DFT results

marcasite-type RuP2 in Pnnm, No. 58 by HSE06@PBE => computed smallest direct gap 1.700 eV
In8TeSSe6 in P3m1 by r2SCAN+rVV10 => lattice constant a 4.037 Å, lattice constant c 33.90 Å, density 5.387 g/cm³, mean distance to the nearest neighbour 2.654 Å
BaFCl in P4/nmm, No. 129, in the unit cell of PbFCl by LDA => mean electron mass 0.46 electron masses
In7P4As3 in Cm, No. 8 by PBEsol => lattice constant a 18.34 Å, lattice constant b 4.216 Å, lattice constant c 10.31 Å, density 5.174 g/cm³, mean distance to the nearest neighbour 2.561 Å, β of the conventional cell 111.9 °
YAuCs2I6 in P4/mmm, No. 123 by MACE-MPA-0 (machine-learned potential) => energy of formation -1.31 eV per atom
SnCs2BrI5 in I4mm, No. 107 by PET-OMAD-S (machine-learned potential) => volume 41.8 Å³ per atom
HfS2 in P63mc, No. 186 by PBE+D3(BJ) => computed band gap 0.97 eV [expt.: HfS2 (P-3m1): band gap 2.0 eV (indirect)]
Ga7InPAs7 in Cm, No. 8, (001) plane strained biaxially by +1% by PBE => energy relative to the unstrained cell 1.655 meV/atom, mean in-plane stress, positive in tension 1.174 GPa